{"compound": "ZnAl2GeN4", "space_group": "I-42m", "system": "Mg on Al's site, in equilibrium with the phases into which the crystal would decompose", "method": "r²SCAN with HSE06 band edges", "remark": "further charges may be stable", "formation energy with Fermi level in mid gap [eV]": 1.21}
{"compound": "Ca₃MgNi₂(201̄)", "space_group": "C2/m", "system": "outermost layer half a plane of Ca, subsurface CaNi", "method": "r²SCAN+rVV10", "work function [eV]": 2.63}
{"compound": "SrIn₄", "space_group": "I4/mmm", "system": "dilute Bi solute", "method": "DFT (r2SCAN)", "remark": "it replaces In", "heat of solution at saturation [eV]": 0.81, "change of volume [Å³ per solute atom]": 15.6}
{"compound": "HfZr₃O(110)", "space_group": "Pm3̄m", "system": "outermost layer HfZrO, subsurface 2 Zr", "method": "DFT (r2SCAN)", "work function [eV]": 3.11}
{"compound": "Ni₃(O₂)₄", "space_group": "R3̄", "method": "DFT (r2SCAN)", "net moment [μB per atom]": 0.11}
{"compound": "YPdGa₂(010)", "space_group": "Cmcm", "system": "outermost layer Pd, subsurface 2 Ga", "method": "DFT (r2SCAN)", "outer atoms move out from slab middle (Pd) [Å]": -0.28}
{"compound": "Sr₃Al₄O₉", "space_group": "P1̄", "system": "neutral oxygen-site vacancy, Wyckoff position 2i (0.03, 0.81, 0.37), O-rich limit", "method": "DFT (r2SCAN)", "defect formation energy [eV]": 6.36}
{"compound": "LaAg₂Si₂(101)", "space_group": "I4/mmm", "system": "outermost layer La, subsurface Ag", "method": "DFT (r2SCAN)", "work function [eV]": 2.00}
{"compound": "SmTiO3", "space_group": "Pnma", "system": "(010) surface, ending in half a plane of SmO over O, from the bulk band edges", "method": "hybrid DFT (HSE06)", "remark": "4f levels left out", "ionization potential [eV]": 2.95}
{"compound": "hexagonal Li₃P", "system": "vanadium on the lithium site, 4f (1/3, 2/3, z) with z = 0.58", "method": "r²SCAN with HSE06 band edges", "emission width at 300 K (electron capture at charge +2) [eV]": 0.37}
{"compound": "Ba₃MgIr₂O₉", "space_group": "P6₃/mmc", "system": "neutral magnesium-site vacancy, at the Mg-rich extreme", "method": "DFT (r2SCAN)", "remark": "Another defect let the crystal relax to a form that is 5 meV per atom lower, so the crystal may be unstable, though in a metal so small a gain may come from the sampling of k-points", "defect formation energy [eV]": 6.33}
{"compound": "InGaO₃", "space_group": "R3̄", "system": "indium self-interstitial", "method": "r²SCAN with HSE06 band edges", "remark": "further charges may be stable", "transition level above valence band (+3/+2) [eV]": 3.27, "transition level below conduction band (+3/+2) [eV]": 0.15, "transition level above valence band (+2/+1) [eV]": 3.35, "transition level below conduction band (+2/+1) [eV]": 0.07, "transition level above valence band (+1/0) [eV]": 3.40, "transition level below conduction band (+1/0) [eV]": 0.02}
{"compound": "La2O(CN2)2", "space_group": "C2/c", "system": "(20-1) surface, ending in La over N", "method": "DFT (r2SCAN)", "surface energy [J/m²]": 0.73}
{"compound": "Y₂Pd(001)", "space_group": "Pnma", "system": "outermost layer Y, subsurface YPd", "method": "DFT (r2SCAN)", "tensile surface stress averaged over directions [N/m]": 1.0}
{"compound": "hexagonal La₂O₃(011̄1)", "system": "outermost layer O, subsurface La, from the bulk band edges", "method": "DFT (r2SCAN)", "electron affinity [eV]": 1.03, "expt.": "La2O3 (P-3m1): electron affinity 1.9 eV"}
{"compound": "ordered InAs₀.₈₇₅P₀.₁₂₅", "space_group": "F4̄3m", "system": "tin on the indium site, Wyckoff site 16e at 0.13, 0.13, 0.13, growth conditions giving the lowest defect formation energy", "method": "r²SCAN+rVV10 with HSE06 band edges", "remark": "further charges may be stable", "formation energy with Fermi level in mid gap [eV]": -0.29}